First-principles data

We ran r2SCAN+rVV10 on S1 Se5 Sn2 Zr1 (Cm) (remark: doubtful: it includes the strain energy of another functional's geometry) and found that its formation enthalpy is -0.81 eV atom⁻¹.
When Nb1 Ti2 (I4/mmm) is calculated with HSE06 (remark: doubtful: it includes the strain energy of another functional's geometry), the formation enthalpy is 0.13 eV atom⁻¹.
We ran r2SCAN on a sheet of MnPtSe4 (C2/m) (1 layer) (remark: not the ground state; doubtful: it includes the strain energy of another functional's geometry) and found that its formation enthalpy is -0.53 eV atom⁻¹.
We ran SevenNet-0+D3(BJ) (machine-learned potential) on Bi4SnSiO10 (Cm) and found that its formation enthalpy is -1.70 eV atom⁻¹.
We ran r2SCAN+SOC on La1 Mg2 Pt1 (Cmcm) (remark: doubtful: it includes the strain energy of another functional's geometry) and found that its formation enthalpy is -0.74 eV atom⁻¹.
When Bi1 Ca1 (P4/mmm) is calculated with r2SCAN+D3(BJ), the formation enthalpy is -0.88 eV atom⁻¹.
We ran MACE-MPA-0 (machine-learned potential) on Ni5 Pt3 (Cmmm) and found that its formation enthalpy is -0.07 eV atom⁻¹.
When C2 N1 Ta3 (Ama2) is calculated with OFR2 (remark: doubtful: it includes the strain energy of another functional's geometry), the formation enthalpy is -0.65 eV atom⁻¹.